breaking of the Ti-O bond in a cluster model of TiO2, Ti(OH)3-OTi(OH)3, on reaction with H3PO4 in the aqueous phase, no further explicit waters, etchant at 1 mol/L, a path on which the metal first binds the new group / ωB97M-V/C-PCM//B3LYP-D4 (remark: this method missed its lab check; includes the metal's uptake of water; the metal may hold too few waters; forms with a further bridge, which can be much lower, were left out) / complexation free energy at 25 °C (reactant complex minus separated reactants): -6.4 kJ mol⁻¹ / activation free energy from the separated reactants to the first transition state (Ti–O bond formation) at 25 °C: -12.9 kJ mol⁻¹ / relative free energy ΔG of IM1 at 25 °C (bond still intact, new ligand other than water at the metal centre, separated reactants taken as zero): -19.6 kJ mol⁻¹ / Gibbs free energy change ΔG on going from the separated reactants to the second TS (Ti–O bond formation) at 25 °C: -25.8 kJ mol⁻¹ / ΔG of the second intermediate vs. separated reactants (bond intact, new ligand other than H2O on the metal, 25 °C): -33.1 kJ mol⁻¹ / ΔG(TS3, Ti–O cleavage) vs. separated reactants at 25 °C: 20.9 kJ mol⁻¹
the aqueous cleavage of the Si-C bond of Si(OH)3-CH3 (a cluster model of a low-k organosilicate) by HF2⁻, 2 further explicit waters, etchant at 1 mol/L, associative path / ωB97M-V/C-PCM//B3LYP-D4 (remark: this method missed its lab check) / complexation free energy at 25 °C (reactant complex minus separated reactants): 4.0 kJ mol⁻¹ / activation free energy from the separated reactants to the first transition state (Si–F bond formation) at 25 °C: 56.0 kJ mol⁻¹ / Gibbs free energy change for forming the intermediate adduct from the separated reactants at 25 °C: 40.4 kJ mol⁻¹ / ΔG_TS2 relative to the free reactants (Si-C breaking with H transfer, T = 25 °C): 154.9 kJ mol⁻¹ / free energy of the product complex with respect to the isolated reactants at 25 °C: -89.6 kJ mol⁻¹
the aqueous cleavage of the Si-C bond of Si(OH)3-CF3 (a cluster model of a low-k film, as made or after a plasma) by HF, 3 further explicit waters, etchant at 1 mol/L, associative path / PBE0-D3(BJ)/SMD//B3LYP-D4 (remark: this method missed its lab check) / complexation free energy at 25 °C (reactant complex minus separated reactants): 11.8 kJ mol⁻¹ / G_rel of the 1st TS (Si–F formation with 2-fold H transfer, 25 °C, separated reactants as reference): 33.0 kJ mol⁻¹ / Gibbs free energy change for forming the intermediate adduct from the separated reactants at 25 °C: 5.2 kJ mol⁻¹ / G(TS2) − ΣG(isolated reactants) for Si–C breaking with 3 H transfers at 25 °C: 84.6 kJ mol⁻¹ / free energy of the product complex with respect to the isolated reactants at 25 °C: -122.5 kJ mol⁻¹
the aqueous cleavage of the Si-O bond of Si(OH)3-OSi(CH3)3 (a cluster model of a silylated oxide or low-k film) by F⁻, 3 further explicit waters, etchant at 1 mol/L, associative path / ωB97M-V/C-PCM//B3LYP-D4 (remark: this method missed its lab check) / complexation free energy at 25 °C (reactant complex minus separated reactants): 4.9 kJ mol⁻¹ / activation free energy from the separated reactants to the first transition state (Si–F bond formation) at 25 °C: 48.0 kJ mol⁻¹ / Gibbs free energy change for forming the intermediate adduct from the separated reactants at 25 °C: 33.5 kJ mol⁻¹ / Gibbs free energy of TS2 (Si–O bond cleavage) relative to the separated reactants at 25 °C: 70.9 kJ mol⁻¹ / free energy of the product complex with respect to the isolated reactants at 25 °C: 36.3 kJ mol⁻¹